Calculated properties

When VGaO3 (P6_3/mmc) is calculated with r2SCAN, the lattice constant a is 3.203 Å, the lattice constant c is 11.64 Å, the density is 5.412 g/cm³, the mean distance to the nearest neighbour is 1.944 Å and the shortest distance between two atoms is 1.850 Å.
When TiSn3SSe7 (P3m1) is calculated with r²SCAN+rVV10, the lattice constant a is 3.749 Å and the lattice constant c is 24.59 Å.